First-principles data

Sn7Ge (I-42m); vdW-DF3-opt2; atomic volume: 27 Å3/atom